Simulation summary

At the HSE06 ΔSCF on r2SCAN+rVV10 geometries level, a Nb atom (bonded to 5 Cl, and to O of the surface) of intact adsorbed NbCl5 on α-cristobalite SiO2(101) surface with 2.4 OSi(CH3)3 and 2.4 OH groups per nm² (coverage 0.61 per nm²) (remark: not checked against measurements; one of several forms of this termination; less sure, as electrons probably drifted into a level that the hole pulls down; less sure for a transition metal in a compound) shows a Nb 3d5/2 binding energy shift relative to Nb bonded to 5 Cl in gas-phase NbCl5 of -1.61 eV.